According to r²SCAN, Cu7 Si1 (Fm3̄m) has a net magnetic moment of 0.00 μB per atom.
At the r2SCAN+U level, Cu5FeO8 (F-43m) shows a net magnetic moment of 0.21 μB per atom.
According to r2SCAN+U, Hf1 O9 V3 (C2) (remark: the magnetic order is undecided) has a net magnetic moment of 0.08 μB per atom.
According to r²SCAN, Ga1 Mn2 V1 (Fm3̄m) has a net magnetic moment of 1.11 μB per atom. When it is measured, the saturation moment per atom is 0.415 μB (L2_1).
According to r²SCAN, PtCu2 (P-3m1) has a net magnetic moment of 0.00 μB per atom.
According to r2SCAN+rVV10, Hg1 O6 Pd1 Se1 (P3̄1c) has a net magnetic moment of 0.00 μB per atom.
According to r2SCAN+rVV10, struvite-type TlMgPO₄·6H₂O has a net magnetic moment of 0.00 μB per atom.
According to r²SCAN, Ag3 F5 (P2₁/m) has a net magnetic moment of 0.00 μB per atom.
According to r2SCAN+rVV10, defect chalcopyrite CdGa₂S₄ has a net magnetic moment of 0.00 μB per atom.
According to r2SCAN+rVV10, Ca2IrO5 (Pnma) has a net magnetic moment of 0.00 μB per atom.
According to r2SCAN+rVV10, Ge3Te4 (R-3m) has a net magnetic moment of 0.00 μB per atom.
At the r²SCAN level, Cd2 Ge1 O4 (Fd3̄m) shows a net magnetic moment of 0.00 μB per atom.